Computed values

| formula | symmetry | functional | result |
|---|---|---|---|
| tetragonal ZnRhSc2 | P4/mmm | r2SCAN | volume 17.5 Å³/atom |
| rhombohedral Cs3SbTe3 | R3m | PBEsol | elastic Debye temperature 108.1 K |